r²SCAN+rVV10 predicts that a shorted capacitor of tetragonal (P4mm) KNbO3 (001) between VN(001) electrodes (17 cation planes thick, ending in NbO2, rock-salt VN strained to fit the film, abrupt single-domain model, at the interface that the polarization points toward) (remark: not checked against measurements) has an areal density of contacts between oxygen in the film and vanadium in the electrode of 12.7 per nm², a min. contact length (film O to electrode V) of 2.05 Å, an average length of interfacial contacts between O atoms of the film and V atoms of the electrode of 2.05 Å, an areal density of contacts between niobium in the film and nitrogen in the electrode of 6.3 per nm², a closest Nb(film)···N(electrode) contact of 2.21 Å and a mean contact distance d(Nb_film–N_electrode) of 2.21 Å. r²SCAN+rVV10 predicts that a shorted capacitor of polar (Pca21) HfO2 (001) between V-ended VN(111) electrodes (8 cation planes thick, rock-salt VN strained to fit the film, abrupt single-domain model, polarization counted from cubic fluorite, at the interface that the polarization points away from) (remark: not checked against measurements) has an areal density of contacts between oxygen in the film and vanadium in the electrode of 22.9 per nm², a min. contact length (film O to electrode V) of 2.00 Å, an average length of interfacial contacts between O atoms of the film and V atoms of the electrode of 2.17 Å, an areal density of contacts between hafnium in the film and vanadium in the electrode of 25.5 per nm², a min. contact length (film Hf to electrode V) of 2.84 Å and an average length of interfacial contacts between Hf atoms of the film and V atoms of the electrode of 3.39 Å. r²SCAN+rVV10 predicts that a ferroelectric o-phase (Pca21) Hf₀.₅Zr₀.₅O₂ (001) layer between two grounded N-terminated VN (111) contacts (8 cation planes thick, ordered alloy, rock-salt VN strained to fit the film, abrupt single-domain model, polarization counted from cubic fluorite, at the interface that the polarization points away from) (remark: not checked against measurements; an electrode reconstructed) has an areal density of contacts between oxygen in the film and vanadium in the electrode of 7.6 per nm², a min. contact length (film O to electrode V) of 1.77 Å, an average length of interfacial contacts between O atoms of the film and V atoms of the electrode of 2.01 Å, an areal density of contacts between zirconium in the film and nitrogen in the electrode of 1.3 per nm², a closest Zr(film)···N(electrode) contact of 2.51 Å and a mean contact distance d(Zr_film–N_electrode) of 2.51 Å. r²SCAN+rVV10 predicts that a shorted capacitor of tetragonal (P4mm) BaTiO3 (001) between V(001) electrodes (16 cation planes thick, ending in TiO2 below and BaO above, bcc V strained to fit the film, abrupt single-domain model, polarized away from the top interface, at the interface that the polarization points away from) (remark: not checked against measurements; the electrode is strained by up to 5.9%) has an areal density of contacts between oxygen in the film and vanadium in the electrode of 6.4 per nm², a min. contact length (film O to electrode V) of 1.80 Å, an average length of interfacial contacts between O atoms of the film and V atoms of the electrode of 1.80 Å, an areal density of contacts between barium in the film and vanadium in the electrode of 31.8 per nm², a min. contact length (film Ba to electrode V) of 2.90 Å and an average length of interfacial contacts between Ba atoms of the film and V atoms of the electrode of 3.50 Å. r²SCAN+rVV10 predicts that a short-circuited VN(001)/BaTiO₃(001)/VN(001) heterostructure with BaTiO₃ in the tetragonal P4mm phase (17 cation planes thick, ending in TiO2, rock-salt VN strained to fit the film, abrupt single-domain model, at the interface that the polarization points toward) (remark: not checked against measurements) has an areal density of contacts between oxygen in the film and vanadium in the electrode of 12.7 per nm², a min. contact length (film O to electrode V) of 2.03 Å, an average length of interfacial contacts between O atoms of the film and V atoms of the electrode of 2.03 Å, an areal density of contacts between titanium in the film and nitrogen in the electrode of 6.4 per nm², a closest Ti(film)···N(electrode) contact of 2.12 Å and a mean contact distance d(Ti_film–N_electrode) of 2.12 Å. r²SCAN+rVV10 gives a shorted capacitor of tetragonal (P4mm) PbTiO3 (001) between V(001) electrodes (16 cation planes thick, ending in TiO2 below and PbO above, bcc V strained to fit the film, abrupt single-domain model, polarized toward the top interface, at the interface that the polarization points toward) (remark: not checked against measurements; the electrode is strained by up to 7.9%) an areal density of contacts between oxygen in the film and vanadium in the electrode of 6.6 per nm², a min. contact length (film O to electrode V) of 1.98 Å, an average length of interfacial contacts between O atoms of the film and V atoms of the electrode of 1.98 Å, an areal density of contacts between lead in the film and vanadium in the electrode of 33.2 per nm², a min. contact length (film Pb to electrode V) of 2.66 Å and an average length of interfacial contacts between Pb atoms of the film and V atoms of the electrode of 3.19 Å. r²SCAN+rVV10 predicts that a short-circuited thin-film capacitor of (001)-oriented P4mm KNbO₃ contacted by the VO₂ planes of two SrVO₃(001) electrodes (17 cation planes thick, ending in KO, cubic perovskite SrVO3 strained to fit the film, abrupt single-domain model, at the interface that the polarization points away from) (remark: not checked against measurements) has an areal density of contacts between oxygen in the film and vanadium in the electrode of 6.3 per nm², a min. contact length (film O to electrode V) of 1.73 Å, an average length of interfacial contacts between O atoms of the film and V atoms of the electrode of 1.73 Å, an areal density of contacts between potassium in the film and oxygen in the electrode of 25.4 per nm², a closest K(film)···O(electrode) contact of 2.80 Å and a mean contact distance d(K_film–O_electrode) of 2.80 Å. r²SCAN+rVV10 predicts that a short-circuited thin-film capacitor of (001)-oriented P4mm BaTiO₃ contacted by the VO₂ planes of two SrVO₃(001) electrodes (17 cation planes thick, ending in BaO, cubic perovskite SrVO3 strained to fit the film, abrupt single-domain model, at the interface that the polarization points toward) (remark: not checked against measurements) has an areal density of contacts between oxygen in the film and vanadium in the electrode of 6.4 per nm², a min. contact length (film O to electrode V) of 2.02 Å, an average length of interfacial contacts between O atoms of the film and V atoms of the electrode of 2.02 Å, an areal density of contacts between barium in the film and oxygen in the electrode of 25.4 per nm², a closest Ba(film)···O(electrode) contact of 2.79 Å and a mean contact distance d(Ba_film–O_electrode) of 2.79 Å.